Simulation summary

Within RPBE//r²SCAN+rVV10, the etch step (*CH2)2(*O)SiF + H2O(g) → (*CH2)(*O)SiF(OH) + *CH3 (H2O breaking the Si-C back bond; CH2 in place of two of the site's O neighbours) on hydroxylated α-cristobalite SiO2(101) surface with a single-silanol density of 4.9 OH/nm² (1.63 nm² cell) (remark: r2SCAN+rVV10 missed its lab check on barriers) is found to have an activation energy from the adsorbed state of 2.54 eV, a TS energy relative to separated reactants of 2.26 eV and a reverse reaction barrier of 1.98 eV.